* Cu_Al at the Σ5 (310)[001] STGB in L1₂ Al3Sc, one Al atom replaced by solute per 1.06 nm² of GB, 1.8 Å from the boundary plane: r2SCAN (remark: not checked against measurements) solute segregation energy, referenced to a substitutional site in bulk Al3Sc (negative values favour segregation) -0.16 eV